DFT results

According to DFT (PBE), CsLuOF2 (P4/mmm) has a volume of 17.9 Å³/atom.
At the r2SCAN+U+rVV10 level, TlBiFeO3Cl (P4/nmm) shows a calculated least direct gap of 2.16 eV.
According to HSE06 hybrid DFT, BeMoN₂ (P6₃mc, hexagonal) has a calculated least direct gap of 1.92 eV.
According to r2SCAN meta-GGA, Sr₂AlSbO₆ (Cmcm, orthorhombic) has a net magnetic moment of 0.00 μB/atom.